low-density amorphous InGaZnO₄ (4.75 g/cm³), Ga atom (bonded to 5 O; 2.51 Å from the defect) at interstitial H (charge +1; as a hydroxyl; nearest metals Ga at 2.5 Å, In at 2.8 Å, In at 2.9 Å, In at 3.0 Å and In at 3.0 Å) by DFT-r2SCAN (remark: such values missed their lab check; a learned potential made the glass; includes a lasting rearrangement of the glass) -> ⁷¹Ga quadrupole coupling constant (C_Q) -11.0 MHz, asymmetry parameter η of the electric field gradient tensor 0.51